A Sb substitutional on Ga in zinc-blende GaN (1-in-16 replacement) was studied in PET-OMat-S (machine-learned potential), where its energy of substitution equals 4.24 eV.

Within rVV10, MgSc2Br6 (C2/m) (remark: without LO-TO splitting) is found to have a top zone-centre optical mode of 273 cm-1.

A neutral Y-site vacancy (site 1 of 2) in Al1 In1 N4 Y2 (#6) (calculated in a cell of 32 atoms) was studied in r2SCAN, where its M_tot per cell equals 3 μ_B and its largest on-site spin moment equals 0.645 μ_B.

The (100) surface of TiMnO4 (I-4m2) (3.7 Å film) was studied in PBEsol+DMFT, where its largest lasting magnetic moment of any d shell in the paramagnetic regime equals 2.893 μ_B and its max. instantaneous d moment equals 3.117 μ_B.